Calculated properties

The vacancy-H pair (Va(Si)–H(i)) in 3C-SiC (3C polytype, q = 0, S = 3/2, near-C3v symmetry) was studied in PBEsol on HSE06 geometries (remark: such values missed their lab check; a state with opposed spins is lower; not HSE06's ground state; not corrected for spin contamination), where its ZFS parameter D (spin-spin only) equals 1028 MHz and its magnitude of the spin-spin contribution to the fine-structure parameter E equals 0.00 MHz. Within r2SCAN on HSE06 geometries, interstitial N in wurtzite GaN in P63mc (charge +1, spin 1, about Cs symmetry) (remark: such values missed their lab check; not corrected for spin contamination; values under 150 MHz may be the supercell's) is found to have a ZFS parameter D (spin-spin only) of 17597 MHz and a magnitude of the spin-spin contribution to the fine-structure parameter E of 58 MHz. A C-for-O substitution (C(O)) in MgO (charge +2, spin 1, about C2v symmetry) was studied in r2SCAN on HSE06 geometries (remark: such values missed their lab check; this charge is never the stable one; not corrected for spin contamination; values under 150 MHz may be the supercell's), where its ZFS parameter D (spin-spin only) equals 23380 MHz and its magnitude of the spin-spin contribution to the fine-structure parameter E equals 43 MHz. Within PBEsol on HSE06 geometries, the Mg-N pair (Mg(Si)–N(O)) in α-quartz SiO2 in P3221, #154 (q = -1, S = 1, approximate C1 symmetry) (remark: such values missed their lab check; not corrected for spin contamination; values under 150 MHz may be the supercell's) is found to have a ZFS parameter D (spin-spin only) of 41822 MHz and a magnitude of the spin-spin contribution to the fine-structure parameter E of 48 MHz. Within DD-PBE0 on HSE06 geometries, interstitial N in alpha-Al2O3 in R-3c (charge +1, spin 1, about C1 symmetry) (remark: such values missed their lab check; a lower, rearranged state exists; the ground state is unsure; not corrected for spin contamination) is found to have a ZFS parameter D (spin-spin only) of 35345 MHz and a magnitude of the spin-spin contribution to the fine-structure parameter E of 192 MHz. An In-vacancy complex (In(Si)–Va(Si)) in Si (defect charge -1, electronic spin 1, close to trigonal D3d symmetry) was studied in DD-PBE0 on HSE06 geometries (remark: such values missed their lab check; not corrected for spin contamination), where its ZFS parameter D (spin-spin only) equals 194 MHz and its magnitude of the spin-spin contribution to the fine-structure parameter E equals 0.00 MHz. Within r2SCAN on HSE06 geometries, F on a lattice site (F(C)) in diamond (C) (charge q = -1, electron spin 1, symmetry ≈ C_3v) (remark: such values missed their lab check; not corrected for spin contamination) is found to have a ZFS parameter D (spin-spin only) of 3375 MHz and a magnitude of the spin-spin contribution to the fine-structure parameter E of 0.00 MHz. An Y-for-Si substitution (Y(Si)) in beta-Si3N4 in P63/m, #176 (charge state +1, S = 1, approximately Cs symmetry) was studied in PBEsol on HSE06 geometries (remark: such values missed their lab check; not corrected for spin contamination), where its ZFS parameter D (spin-spin only) equals 25023 MHz and its magnitude of the spin-spin contribution to the fine-structure parameter E equals 158 MHz. Within PBEsol on HSE06 geometries, the N-N pair (N(O)–N(O)) in baddeleyite-type HfO2 (charge +2, spin 1, on the O site with 3 Hf at a mean 2.08 Å and the O site with 3 Hf at a mean 2.08 Å, about C1 symmetry) (remark: such values missed their lab check; not corrected for spin contamination; values under 150 MHz may be the supercell's) is found to have a ZFS parameter D (spin-spin only) of 15100 MHz and a magnitude of the spin-spin contribution to the fine-structure parameter E of 88 MHz. A N-for-O substitution (N(O)) in α-quartz GeO2 in P3121, #152 (q = +1, S = 1, approximate C1 symmetry) was studied in DD-PBE0 on HSE06 geometries (remark: such values missed their lab check; a lower, rearranged state exists; not corrected for spin contamination), where its ZFS parameter D (spin-spin only) equals 53630 MHz and its magnitude of the spin-spin contribution to the fine-structure parameter E equals 228 MHz. Within r2SCAN on HSE06 geometries, N on the O site (N(O)) in sinoite (Si2N2O) (charge state +1, S = 1, approximately Cs symmetry) (remark: such values missed their lab check; HSE06, which gave the structure, may spread the hole too far; not corrected for spin contamination) is found to have a ZFS parameter D (spin-spin only) of 33522 MHz and a magnitude of the spin-spin contribution to the fine-structure parameter E of 423 MHz.